First-principles data

We ran hybrid DFT (HSE06) on monoclinic Ti2TaHfN2 (space group Pm) and found that its volume per atom is 13.1 Å³/atom.
We ran DFT-PBEsol on rhombohedral GaInSc6N8 (space group R3m) and found that its volume per atom is 11.1 Å³/atom.